Formula	System	Theory	Remark	Quadrupole interaction constant C_Q of the ⁷¹Ga nucleus [MHz]
a-InGaZnO$_{4}$ cooled at a rate of 3 × 10¹² K/s	Ga atom (bonded to 4 O; 3.99 Å from the defect) at an O vacancy (charge 0; the missing O was bonded to 1 Ga and 2 Zn; nearest metals Zn at 1.5 Å, Ga at 1.7 Å, Zn at 1.9 Å, Zn at 3.2 Å and Zn at 3.5 Å)	LAK on r²SCAN geometries	such values missed their lab check; a learned potential made the glass; the sign means little, as η is near 1	17.2